- Al4Si2O8(OH)F3 (space group Pc): r²SCAN electron density of states mass 0.45 m_e, effective density of conduction states at 300 K 7.6e+18 per cm³, distance to the next conduction band 1.91 eV, hole mass 4.1 m_e, hole density of states mass 4.5 m_e, effective density of valence states at 300 K 2.4e+20 per cm³
- RbLa2CuSe3S (space group Cmcm): r2SCAN+rVV10 mean Bader charge (Rb) 0.81 e, mean Bader charge (La) 1.83 e, mean Bader charge (Cu) 0.39 e, mean Bader charge (Se) -1.23 e, mean Bader charge (S) -1.18 e
- ScY2As2 (space group #127): r²SCAN bulk modulus 83 GPa
- C6H3O2NCl2 (space group #2): r2SCAN+rVV10 electron mass (at 13° from [01−1]) 3.6 m_e, electron mass (at 14° from the normal to the bc plane) 5.3 m_e, electron mass (at 17° from [011]) 19 m_e